{"compound": "Cl-modified Ge(100) (3.1 Cl atoms/nm² added to the clean p(2×2) buckled-dimer surface)", "system": "recoil ejection of GeCl from the surface, single trajectory, recoil energy 6.1 eV, whole GeCl group kicked along the outward surface normal, 3 Ge–Ge bonds to the surface, group's Ge atom 2.03 Å below the topmost atom, 1.28 nm² cell, 0 K", "method": "r²SCAN molecular dynamics", "greatest force pulling the GeCl back [eV/Å]": 3.38, "rise of the GeCl at the greatest force [Å]": 0.940, "angle of its flight from the normal (as the GeCl comes clear) [degrees]": 27, "kinetic energy of its lateral motion (as the GeCl comes clear) [eV]": 0.10, "kinetic energy of its rotation and vibration (as the GeCl comes clear) [eV]": 0.16, "kinetic energy of the slab (as the GeCl comes clear) [eV]": 0.65}